Simulation summary

Task: estimate the r2SCAN meta-GGA result for hexagonal La2O2S.
Answer: density 5.72 g/cm³, energy above competing phases -120 meV/atom and cohesive energy 6.76 eV/atom
In the lab, it shows a density of 5.87 g/cm³ (293 K).

Q: What does r2SCAN+rVV10 give for orthorhombic CuHfSe3Tl in Pnma?
A: The net moment is 0.00 μB/atom.

Q: What does the study of a defect (r2SCAN, against HSE06's band edges) give for interstitial N in InS in I4/mmm?
A: The defect's formation energy in mid-gap, under the growth that favours it is 3.18 eV and the interstitial's formation energy in mid-gap, from its element is 2.15 eV.

Q: What does the study of adsorption in HSE06+D4 (starting from r2SCAN+rVV10's structures) give for a (100)-oriented tetragonal AlGaSrTe4 surface in P4/nbm?
A: The adsorption energy of H by HSE06+D4 is 1.45 eV.

Q: What does r2SCAN meta-GGA give for Cl_i in rhombohedral C4Hf8N in R-3m?
A: The binding energy of one added Cl atom is 1.38 eV, the volume that one added Cl atom takes up is 12.6 Å³ and the change of the cell's net moment with one Cl atom added is 0.00 μB.

Task: estimate the r2SCAN meta-GGA result for cubic N7Ti8 in Fm-3m.
Answer: bulk modulus 264 GPa

Task: estimate the r2SCAN, averaged at 300 K, over all directions result for rhombohedral C3N6Sc2 in R-3c.
Answer: mean hole mass 2.47 mₑ

Q: What does r2SCAN meta-GGA give for monoclinic InO4Ru in P2_1/c?
A: The lead of parallel spins over the best other order is -129.5 meV per magnetic atom.

Q: What does DFT (PBEsol) give for tetragonal Sc2Tc in I4/mmm?
A: The density is 5.36 g/cm³, the energy above competing phases is 12 meV/atom and the states at Fermi level is 1.05 per eV per atom.

Q: What does r2SCAN meta-GGA give for the (132) surface of Y2Si in Cmcm?
A: The work function is 3.01 eV.

Q: What does r2SCAN meta-GGA give for the (010) surface of wolframite-type ScNbO4 in P2/c?
A: The adsorption energy of whole H2 in r2SCAN is -0.14 eV.

Task: estimate the HSE06 hybrid DFT result for orthorhombic BaNd2O4 in Pnma (remark: 4f levels left out).
Answer: calculated band gap 4.54 eV

Q: What does r2SCAN meta-GGA give for monoclinic RuTa6W3 in P2_1/m?
A: The density is 17.21 g/cm³, the energy above competing phases is 13 meV/atom, the cohesive energy is 7.98 eV/atom and the states at Fermi level is 0.52 per eV per atom.

Q: What does r2SCAN meta-GGA give for a (0001)-oriented hexagonal AuDyGe surface in P6_3mc?
A: The surface energy is 1.29 J/m2.

Task: estimate the r2SCAN meta-GGA result for hexagonal S4V3 in P6_3/m.
Answer: elongation of the equilibrium shape 1.32, flatness of the equilibrium shape 1, share of the equilibrium shape on its main form of face 52 %, mean surface energy of the equilibrium shape 0.71 J/m², formation energy of a 5 nm particle -1.152 eV per atom and sphericity of the equilibrium shape 0.94

Task: estimate the r2SCAN meta-GGA result for a (10-12)-oriented trigonal Al4Fe3Tc2 surface in P-3m1.
Answer: surface energy 2.02 J/m2